{"compound": "CsCl2", "space_group": "C2/m, No. 12", "method": "HSE06", "theoretical band gap [eV]": 3.4}
{"compound": "Cd2STe", "space_group": "Pmc21", "system": "(010) surface, 7.5 Å film", "method": "HSE06", "ionization energy [eV]": 5.7}
{"compound": "BiSb3Se2Te4", "space_group": "Pm, No. 6", "method": "rev-vdW-DF2", "formation energy [eV/atom]": -0.2}
{"compound": "ordered Sb2Se0.5Te2.5", "system": "neutral antimony on the tellurium site (Sb_Te) (site 1 of 3) in a sheet, 20-atom supercell, referenced to the pure elements", "method": "AM05", "remark": "doubtful: it includes the strain energy of another functional's geometry", "formation energy [eV]": 0.9}